[PBEsol] CoNb4Si(102) surface [P4/mcc], spin-unpolarized: workfunction = 3.93 eV
[r2SCAN] Re3NbTa4 [Pmmm]: net spin moment = 0.00 Bohr magnetons per atom
[RPBE] TiCoNi2 [Amm2], (100) surface: RPBE adsorption energy of N = -0.48 eV
[r2SCAN] RuHg7Cs8H8F48 [P1]: modulus of rigidity (G) = 7 GPa, Young's modulus E = 18 GPa
[r2SCAN] Zn12Mg3SrS16(211) surface [I-43m]: γ_surf = 0.68 J/m2
[r2SCAN] Zr5GaSn3 [P63/mcm], (10-10) surface: workfunction = 4.34 eV
[rev-vdW-DF2] 1T-SnSe2 [P-3m1]: volumetric mass density = 5.83 g/cc, signed distance to the hull of all other phases (positive above) = -14 meV per atom [expt.: density = 6.01 g/cm³ (trigonal)]
[HSE06] TiBiO3Cl [C2/m]: cell volume per atom = 16.1 A^3/atom